{"compound": "Mg2CuGaSe4", "space_group": "No. 82", "system": "at 2 GPa", "method": "HSE06", "strong-absorption onset (α = 10 μm⁻¹) [eV]": 3.457, "reflectivity at 589 nm [%]": 17.89, "optical constant n at 589 nm": 2.466, "extinction coefficient k at 589 nm": 0.000, "optical constant n at 193 nm": 2.619, "extinction coefficient k at 193 nm": 1.218}